First-principles data

We ran r²SCAN+rVV10 on Ag₂CdSnTe₃Se [Cm] and found that its density is 5.94 g/cm³, its energy above competing phases is 44 meV/atom and its cohesive energy is 2.93 eV/atom.
We ran r2SCAN on Sc₂N [R-3m] and found that its density is 3.60 g/cm³, its cohesive energy is 5.70 eV/atom and its states at Fermi level is 0.744 per eV per atom.
We ran HSE06 on Sm2(CN2)3 [R-3c] and found that its density is 3.62 g/cm³ and its energy above competing phases is 7 meV/atom.
We ran r²SCAN+U on GaVO₄ [Cmcm] and found that its density is 4.46 g/cm³ and its energy above competing phases is -14 meV/atom.